First-principles data

| Formula | Space group | System | Method | Remark | Result |
|---|---|---|---|---|---|
| C2CoFeNi4Zn2 | I4/mmm | - | PET-OMat-S (machine-learned potential) | - | C44 74.92 GPa; Poisson's ratio (Hill) 0.319; longitudinal acoustic velocity (polycrystalline average) 6.325 km/s; polycrystalline transverse sound velocity 3.261 km/s; Debye temperature from elastic constants 495.8 K |
| HgPb4Te5 | I4/mmm | (001) plane strained biaxially by +2% | TM | doubtful: the average over energy may be far from the value at the Fermi level itself, and can even change the other way | near-Fermi-level density of states (DOS, window half-width ≈ 0.2 eV) 0.175 states/eV per atom |